formula & space group & case & theory & result \\
\hline
La5PS4 & I4/mmm & - & r2SCAN+rVV10 & crystallographic density D_x 5.51 g/cm³; energy relative to competing phases 10 meV atom⁻¹; crystal binding energy relative to isolated atoms 6.06 eV per atom; electronic DOS g(E_F) 0.46 per eV per atom \\
β-GaSe & P63/mmc & interstitial Br & the study of a defect in DD-RSH-CAM (with r2SCAN+rVV10's lattice and size correction) & E_C − E_D (DD-RSH-CAM) 0.68 eV; acceptor charge transition level (CTL) of the defect above E_V in DD-RSH-CAM 1.71 eV; DD-RSH-CAM energy separation between the deepest defect level and the nearer of the VBM and CBM 0.68 eV \\
Ga6Mn5 & C2/m & non-spin-polarized & r²SCAN & formation enthalpy 0.28 eV per atom \\
cubic antiperovskite Ca3NPb & - & - & r²SCAN & crystallographic density D_x 4.81 g/cm³; energy relative to competing phases -8 meV atom⁻¹; crystal binding energy relative to isolated atoms 3.70 eV per atom; electronic DOS g(E_F) 0.55 per eV per atom \\